We ran r2SCAN meta-GGA on Ag7Al5Dy in No. 44 and found that its formation energy from the elements is -0.21 eV/atom.
In the lab, CrO4Rb2 (Pnma) shows a formation enthalpy of -338 kcal/mol (298 K). When CrO4Rb2 in No. 62 is calculated with r²SCAN+rVV10, the formation energy from the elements is -2.19 eV/atom.